DFT results

crystal  symmetry  system  theory  remark  result
Cd2HgS2Se  Imm2  -  HSE06@PBE  -  calculated minimum direct band gap 1.133 eV
rhombohedral Mg$_{2}$Zn$_{5}$O$_{7}$  R3m, rhombohedral  under 12 GPa  r2SCAN  -  a-axis length 3.151 angstrom; c lattice constant 53.93 angstrom; mass per unit volume 5.238 g/cm3; avg. NN distance r$_{NN}$ 1.926 angstrom; smallest first-neighbour distance of oxygen 1.915 angstrom; largest O–ligand distance in the first coordination shell 1.935 angstrom
TaRuO4  P21/c  -  PBEsol  doubtful  DOS near E$_{F}$ (about ±0.4 eV) 0.523 states/eV per atom; spin polarization around the Fermi energy -36.35 %
monoclinic SnPtS$_{4}$  P2/m, monoclinic  -  optB88-vdW  -  average electron effective mass 0.48 m₀